Computed values

Within r2SCAN, Nb2W3Mo2 [R-3m] is found to have a bulk modulus B0 of 265 GPa.

Within r2SCAN+rVV10, Sc2La2O (111) [No. 123] is found to have a vacuum work function of 3.3 eV.